Calculated properties

When lithium at the zinc position paired with tungsten at the indium position in monoclinic IGZO [P2/m] (with its cations ordered, in its lowest form at each charge) is calculated with r2SCAN (remark: not checked against measurements), the minimum principal component of the elastic dipole tensor, charge state +2, Fermi level at the valence band maximum (positive for expansion) is -7.5 eV, the intermediate principal component of the defect elastic dipole in charge state +2, Fermi energy at the valence-band maximum, positive for a defect that expands the host is 2.5 eV and the elastic dipole tensor, max. principal value (q = +2, E$_{F}$ at VBM, > 0 for expansion) is 11.5 eV.
When ligand loss from Mo((CH$_{3}$)$_{3}$CN)(N(CH$_{3}$)$_{2}$)* to give Mo(N(CH$_{3}$)$_{2}$)* and (CH$_{3}$)$_{3}$CN* on Mo(321) is calculated with RPBE//rev-vdW-DF2 (remark: a ligand is bound by another atom than usual), the transition-state energy relative to the adsorbed reactant is 0.58 eV.
We ran transition-state theory on HSE06-D3(BJ)//r2SCAN+rVV10 with a CCSD(T) cluster correction on the etch step (*Si)(*SiH)2SiCl + HCl(g) → (*SiH)2SiCl2 + *SiH (HCl breaking the Si-Si back bond) on Si(110) surface with each topmost Si atom bonded to one H atom (1.25 nm² cell) (remark: r2SCAN+rVV10 missed its lab check on barriers) and found that its common logarithm of the rate in s⁻¹ per empty site for crossing the barrier from the gas at 1 Torr and 25 °C is -36.1, its common logarithm of the rate in s⁻¹ per empty site for crossing the barrier from the gas at 1 Torr and 250 °C is -19.1, its common logarithm of the rate in s⁻¹ per empty site for crossing the barrier from the gas at 1 Torr and 600 °C is -9.9, its log base 10 of the per-second reaction rate constant of the adsorbed species at 25 °C is -29.7 and its log base 10 of the per-second reaction rate constant of the adsorbed species at 250 °C is -11.7.
When the gas-phase dissociative ionization e⁻ + ZnH(SiH3) → ZnH⁺ + SiH3 + 2 e⁻ is calculated with CCSD(T)//ωB97X-D3(BJ) (remark: not checked against measurements), the E$_{th}$ (thermochemical, 0 K) is 10.80 eV.
When the reaction O-[C4H12NSi]* + WF6 → O-WF5* + [C4H12NSi]F at a full inhibitor layer of bis(dimethylamino)dimethylsilane (bound by SiMe2(NMe2)2 + H* → SiC4H12N* + C2H7N; 1.8 per nm²) on amorphous Al2O3 with 7.2 OH per nm² (1.11 nm² cell, gas at 10 Pa) is calculated with transition-state theory on r2SCAN+rVV10 (remark: not checked against measurements; an unconfirmed saddle; one patch of a glass that a learned potential made; the slab has a lower form; with estimated vibrations), the log10 of the net rate per site in s⁻¹ at 250 °C, ignoring competing reactions is -9.1, the log10 of the net rate per site in s⁻¹ at 400 °C, ignoring competing reactions is -7.1 and the log10 of the net rate per site in s⁻¹ at 550 °C, ignoring competing reactions is -5.7.
When dissociative ionization of gaseous TaOF$_{2}$ into TaF$_{2}$ + O⁺ + 2 e⁻ by electron impact is calculated with ωB97M-V//ωB97X-D3(BJ) (remark: not checked against measurements; a ground state's spin is unsure), the E$_{th}$ (thermochemical, 0 K) is 21.73 eV.
When the reaction Mo(NH3)Br4* → Mo(NH3)Br3* + Br* on Mo/N-terminated β-Mo2N(001) is calculated with harmonic transition-state theory on r2SCAN+rVV10//rev-vdW-DF2 (remark: the same calculation in rev-vdW-DF2 missed its lab check on barriers; may include the slab's own magnetism; further bonds break past the saddle), the log10 of the rate constant of the forward reaction in s⁻¹ at 200 °C is 9.1, the log10 of the rate constant of the forward reaction in s⁻¹ at 300 °C is 9.7, the log10 of the rate constant of the forward reaction in s⁻¹ at 400 °C is 10.1 and the log10 of the reverse rate constant in s⁻¹ at 300 °C, per site at unit coverages is 8.3.
When an O atom (of a hydroxyl; neighbours In at 2.20 Å (which has 5 O), In at 2.21 Å (5 O), In at 2.62 Å (6 O); H at 0.995 Å; 1.0 Å from the defect) at interstitial H (charge +1; as a hydroxyl; nearest metals In at 2.6 Å, In at 2.7 Å, In at 2.8 Å, In at 2.9 Å and In at 3.1 Å) in amorphous In2O3 (1 eV broadening, energy scale calibrated to ZnO's measured peak) is calculated with r2SCAN with half a core hole (remark: such values missed their lab check; a learned potential made the glass), the oxygen K-edge XAS onset (0.25 Mb cross-section threshold) is 532.64 eV, the intensity-weighted mean energy of the O K-edge absorption (528–548 eV) is 539.76 eV, the X-ray absorption peak energy E$_{p}$ (O K edge, 1st of 5 peaks) is 534.5 eV, the O K-edge NEXAFS peak energy (2nd peak out of 5) is 536.8 eV, the O K-edge photoabsorption peak location (no. 3 of 5) is 539.7 eV and the location of the 4th of 5 maxima in the O K-edge absorption cross-section is 540.9 eV.
When an isolated pair of neutral Mg and Ir atoms (lowest electronic state found, head-on collision, by centre-of-mass energy) is calculated with scalar-relativistic ωB97M-V (remark: not checked against measurements), the turning-point distance for a collision energy of 300 eV is 0.778 Å, the turning-point distance for a collision energy of 1000 eV is 0.549 Å and the turning-point distance for a collision energy of 3000 eV is 0.380 Å.
We ran r2SCAN+rVV10 on the tetragonal polymorph of Hf$_{0.25}$Zr$_{0.75}$O$_{2}$ (P42/nmc) with cerium replacing 3.12% of the host cations (stress-free, one quasi-random Zr24Hf7CeO64 cell) (remark: not checked against measurements) and found that its VRH bulk modulus is 196 GPa and its G$_{H}$ is 76 GPa.
When an isolated pair of neutral He and Ti atoms (lowest electronic state found, spin-unrestricted) is calculated with scalar-relativistic CCSD(T) (remark: unlike r2SCAN's), the difference between the numbers of majority- and minority-spin electrons at 1.4 Å is 2, the difference between the numbers of majority- and minority-spin electrons at 1.5 Å is 2, the difference between the numbers of majority- and minority-spin electrons at 1.6 Å is 2, the difference between the numbers of majority- and minority-spin electrons at 1.8 Å is 2, the difference between the numbers of majority- and minority-spin electrons at 2 Å is 2 and the difference between the numbers of majority- and minority-spin electrons at 2.2 Å is 2.
We ran HISS on one added water molecule (whole or as two hydroxyls) in amorphous Ga-Zn oxide (Ga:Zn = 1:1) (at a site beside a void where it rests at charge 0 as two hydroxyls, with O bonded to Zn at 1.96 Å, Zn at 2.02 Å, Zn at 2.14 Å, and O bonded to Zn at 1.95 Å, Zn at 1.99 Å, Zn at 2.35 Å) (remark: a learned potential made the glass; not checked against measurements, and a related check on crystals missed; one site in one model) and found that its energy of two hydroxyls relative to the intact molecule is -0.23 eV.
We ran r2SCAN on La–Ti co-doped polar o-phase ZrO$_{2}$ (Pca2_1) with La on 6.25% and Ti on 3.12% of cation sites, compensated by vacancies on 1.56% of O sites (stress-free, one quasi-random Zr29La2TiO63 cell) (remark: not checked against measurements) and found that its ε$_{∞}$ (mean) is 5.03.
When a Si atom (in C2H7OSi; bonded to O and 2 C, and to O of the surface) of the adsorbed product of the step O-SiMe2(NMe2)* + H2O → O-SiMe2(OH)* + HNMe2 (earlier: SiMe2(NMe2)2 binds at O-H and loses NMe2 as HNMe2) on am-SiO$_{2}$ with a surface OH concentration of 4.1 per nm² (coverage 0.69 per nm²) is calculated with HSE06 ΔSCF on r2SCAN+rVV10 geometries (remark: its lab check passed, but had no case like this; one small patch, and a learned potential made the glass; the surface is metastable, as it has a lower form; the product may have lower forms), the Si 2p3/2 core-level binding energy (CLBE, from the surface's pre-adsorption vacuum level, aligned to one measured peak) is 107.45 eV and the Si 2p3/2 core-level shift with respect to the substrate line is -1.46 eV.
When a pseudomorphic Co film on Pd(110) is calculated with r2SCAN+rVV10 (remark: this method missed its lab check on wetting; the slab's magnetism may be an artefact; the reference is hcp Co, though this method puts fcc lower), the layer 2 addition energy per atom, relative to the equilibrium bulk metal is 0.63 eV.
We ran RPBE ΔSCF on r2SCAN+rVV10 geometries on a surface Ir atom (bonded to 9 Ir, and to Ti of the adsorbate; level with the adsorbate-free surface's top heavy atom) beside intact adsorbed TiF4 on bare (111)-oriented iridium surface (coverage 0.98 per nm²) (remark: its lab check passed, but had no case like this) and found that its Ir 4f7/2 BE (vs. E$_{F}$, one-point calibration to experiment) is 60.39 eV and its Ir 4f7/2 core-level shift with respect to the substrate line is -0.42 eV.